Crystal; Space group; Functional; Remark; Enthalpy of mixing ΔH_mix from the Pm-3m end members Sr3SnO and Pb3SnO [meV atom⁻¹]
Sr2PbSnO; P4/mmm, No. 123; DFT (PBEsol); doubtful: the cell and its end members may not have kept one structure; -70.36